Simulation summary

## ordered Hf0.5Zr0.5Pt6In (I4/mmm), under biaxial strain of +1.5% in the (110) plane
HSE12s results
calculated band gap Eg: 0.00 eV

## Ti2NbCoSi4 (Pmmm)
DFT (PBEsol) results
ΔEf: -0.47 eV atom⁻¹

## WPd4 (I4/m)
SevenNet-l3i5 (machine-learned potential) results
remark: without LO-TO splitting
highest phonon wavenumber at q = 0 (without LO–TO splitting): 192 cm^-1

## InSc4N5 (R-3m)
PET-OMat-S (machine-learned potential) results
remark: without LO-TO splitting
highest phonon wavenumber at q = 0 (without LO–TO splitting): 631 cm^-1

## RuTi3Al4 (P4/mmm)
TM results
mean atomic volume: 15.2 A^3/atom

## Mg2HgZnS4 (I-42m)
r2SCAN meta-GGA results
ΔEf: -1.12 eV atom⁻¹

## beta-germanium nitride (P63/m)
r2SCAN meta-GGA results
mean atomic volume: 12.4 A^3/atom

## ordered SrMgZn0.5Hg1.5Si2 (Cm), Cm atomic arrangement with 50% mixed pairs
r2SCAN meta-GGA results
ΔE relative to the Cm ordered structure (39% unlike pairs): 1.679 meV per atom